Formula; Space group; System; Theory; Remark; Result
Mg3Au2Zn4; C2/m; (010) surface, 4.3 Å film; r2SCAN meta-GGA; -; "mean nearest-neighbour distance 2.634 angstrom; extent of the slab's atomic coordinates along the surface normal 2.563 angstrom; shortest interatomic distance 2.489 angstrom"
triclinic Al6PAsSb4; P1, no. 1; P_i^0, 48-atom cell, from the pure elements; DFT (PBEsol); -; defect formation enthalpy ΔHf 1.77 eV
HfTiN2; R-3m; (11-20) surface, 9.3 Å film; PET-OMAD-S (machine-learned potential); -; γ_surf 2.83 J/m²
orthorhombic MgY2Rh4P3; C222, no. 21; Lu_Y, 1 in 6; r2SCAN meta-GGA; -; "a-axis length 5.528 angstrom; b-axis length 5.530 angstrom; lattice parameter c 10.67 angstrom; average distance from the dopant site to its 16 nearest neighbors 3.140 angstrom; relative change in volume per atom -0.359 %"
Ag7Cu; P4/mmm; -; PET-OMAD-S (machine-learned potential); -; "VRH shear modulus G 37.98 GPa; VRH-averaged elastic modulus E 102.9 GPa; second-order elastic constant C11 174.7 GPa; second-order elastic constant C12 71.64 GPa; second-order elastic constant C13 106.2 GPa; second-order elastic constant C33 139.7 GPa"
MgCdHgS3; Cm; neutral Hg vacancy (site 2 of 2), 24-atom cell; TASK; doubtful: the moment doesn't fit the electron count, so bands are partly filled on this k-mesh; "total spin magnetic moment of the cell 1.778 Bohr magnetons; maximum local spin moment 0.334 Bohr magnetons"
tetragonal CoPtNi3; I4mm, no. 107; Ni_Pt^0, 25-atom cell; DFT (PBEsol); -; "average outward movement of the atoms coordinating the defect site -0.040 angstrom; largest atomic shift in the host crystal 0.067 angstrom"
monoclinic Cr2Ag2SbS6; C2/m, no. 12; -; r2SCAN meta-GGA; -; mean nearest-neighbour (NN) distance of silver for a coordination number of 2 2.352 angstrom
hexagonal Pt2AuCu; P63/mmc, no. 194; (11-20) surface plane, 5.5 Å film; HSE06 hybrid DFT; -; theoretical Eg 0.00 eV
monoclinic Ca3La3Pd4; C2, no. 5; Li_Pd (site 1 of 3), 1 in 12; HSE06 hybrid DFT; -; density of states N(E) averaged over approximately EF ± 0.4 eV 0.633 states/eV per atom
tetragonal Ti2Rh; I4/mmm, no. 139; -; HSEsol; -; density of states N(E) averaged over approximately EF ± 0.4 eV 0.343 states/eV per atom
Sc4PdNi2Zn; R-3m; (10-10) surface, 6.5 Å film; r2SCAN+rVV10; -; theoretical Eg 0.00 eV